1. Ca₂SiF₈ (C2/m, monoclinic), in the Sr₂SiF₈ lattice: DD-PBE0 calculated VBM–CBM gap 12.63 eV
2. ZrAgGe₂ (P4/nmm, tetragonal): r2SCAN+D3(BJ)+SOC calculated VBM–CBM gap 0.00 eV